DFT results

Crystal, Case, Functional, Remark, Result
adsorbate-free Rh(111) surface, "ordered monolayer of the thiol C11H22S (R-SH → RS* + ½ H2, R = undec-10-enyl)", optB88-vdW on rev-vdW-DF2 geometries, this kind of calculation missed its lab check, "packing density with the lowest energy per molecule (out of 4.02, 4.6 and 5.36) 4.02 molecules/nm²"
"WO3(001) (monoclinic, clean surface)", "ordered monolayer of the phosphonic acid C11H26NO3P (R-PO(OH)2 → RPO3H* + H*, R = 11-aminoundecyl, H* on a surface anion)", rev-vdW-DF2, "this kind of calculation missed its lab check; at one density or more, protons moved, so the layer isn't quite the equation's product", packing density with the lowest energy per molecule (out of 1.84 and 3.69) 1.84 molecules/nm²